HSE run on Bi4SeTe5 (R-3m), under uniaxial strain of +0.8% in the [1-100] direction finished: calculated band-gap energy = 0.7 eV
r²SCAN+D3(BJ) run on ZrSn2S4Se2 (Cm), +1.5% biaxial strain in the (010) plane finished: calculated band-gap energy = 0.7 eV
HSE12s run on MoRh3Al2 (P4/mmm) finished: calculated band-gap energy = 0.0 eV
HSE12s run on Ga4N3As (Pmm2) finished: calculated band-gap energy = 0.0 eV
HSE run on TiP4 (C2/m), constrained to the VP4 lattice finished: calculated band-gap energy = 0.0 eV
PBEsol0 run on AlPS3Se (P1), (001)-plane biaxial strain: +1.6%, cell clamped out of plane finished: calculated band-gap energy = 3.8 eV
r²SCAN+rVV10+SOC run on PtRhIn2 (P4/mmm) finished: calculated band-gap energy = 0.0 eV
r²SCAN+D3(BJ)-ATM run on GeAsSe (Pnna), (001)-plane biaxial strain: +3%, cell clamped out of plane finished: calculated band-gap energy = 1.6 eV
PBEsol0 run on RbSe (P-6m2) finished: calculated band-gap energy = 2.4 eV
DFT-LDA run on InSiS3 (P-31m), (0001)-plane biaxial strain: +1%, cell clamped out of plane finished: calculated band-gap energy = 1.0 eV
HSE run on Cd4ZnSTe4 (R3m), -0.5% (11-20) biaxial strain finished: calculated band-gap energy = 1.2 eV
HSE run on BaTiO3 (Amm2), +2.25% shear deformation between [100] and [001] finished: calculated band-gap energy = 3.9 eV; vs observed: unstrained BaTiO3 (P4mm): band gap 3.15 eV